Formula & Symmetry & Case & Theory & Remark & Mean distance from the doped site to its 13 nearest neighbours [Å] \\
\hline
Ru5NbTa2Ti2 & P4/mmm & substitutional Fe on the Ru site (Fe(Ru)) (13-fold site), 1 in 20 & DFT-r2SCAN & doubtful: the result may have an error that comes from the set-up or the analysis & 2.883 \\